Computed values

InSbSe4 (P2/m) by r2SCAN, calibrated -> ¹²¹Sb Mössbauer isomer shift -2.98 mm/s